Computed values

| Crystal | System | Method | Remark | ΔE_rxn (separated reactants → adsorbed products) [eV] |
|---|---|---|---|---|
| a-SiO2 (4.1 OH/nm²) | reaction O-H* + Ru(EtCp)(NC4H4) → O-Ru(EtCp)* + pyrrole (Ru(EtCp)(NC4H4) = (ethylcyclopentadienyl)(pyrrolyl)ruthenium) at a full inhibitor layer of acetic acid (bound by AcOH + OH* → C2H3O2* + H2O; 3.4 per nm²), surface cell area 1.45 nm² | optB88-vdW//r2SCAN+rVV10 | not checked against measurements; one patch of a glass that a learned potential made; the slab has a lower form | 0.18 |